Computed values

compound; symmetry; system; functional; remark; energy of substitution [eV]
Sn2GaAu2; Cmc2_1; In substituting for Ga (InGa), 1 out of 6; HSE06 hybrid DFT; -; 0.1
Ru6YAs4; P-6m2; Ge substituting for As (GeAs) (9-fold site), 1 out of 12; vdW-DF3-opt1; -; 0.2
AlSc6N7; R-3; P substituting for N (PN) (next to 6 Sc), 1 out of 14; r2SCAN meta-GGA; -; 3.9
Cu2LaSb2Se2O4; I4/mmm; Co substituting for Cu (CoCu), 1 out of 8; r2SCAN meta-GGA; doubtful: it includes the strain energy of another functional's geometry; -0.1
Al5Ir4Ta; P4/mmm; Ga substituting for Al (GaAl) (site 2 of 3), 1 out of 20; MS-B86bl; doubtful: it includes the strain energy of another functional's geometry; 0.6
PtSi2; Pnnm; Sn substituting for Pt (SnPt), 1 out of 8; HSE06 hybrid DFT; -; 3.0
4Hb-TaS2; -; Na substituting for Ta (NaTa) (site 2 of 2), 1 out of 12; r2SCAN+SOC; doubtful: it includes the strain energy of another functional's geometry; 3.3
TiSi; Cmmm; Nb substituting for Ti, 1 in 16; r2SCAN meta-GGA; -; 0.4